First-principles data

1. T-phase (P42/nmc) Hf₀.₅Zr₀.₅O₂ (101) film with 6 layers of metal ions and vacuum on both sides, indexed on a 3.6 × 3.6 × 5.2 Å cell, Hf and Zr in alternate planes, with 2 H2O taken up on each face, doped with 2 La for Hf and 1 O vacancy per 45 Å² cell, dopants in the outermost cation layer at the face with the higher vacuum level before doping: r2SCAN+rVV10 (remark: this method missed its lab check; includes a lasting rearrangement of the host; the doped film is only metastable with the dopants in the middle) segregation energy from the film's middle (negative if favorable) -0.630 eV per La